We ran the study of adsorption in HSE06+D4 (starting from r2SCAN's structures) on trigonal Mg12Zn7Al2(0001) (space group P-3, No. 147) and found that its adsorption energy of Cl by HSE06+D4 is -1.84 eV, its adsorption energy of OH by HSE06+D4 is -1.62 eV and its adsorption energy of Cl less that of OH by HSE06+D4 is -0.22 eV.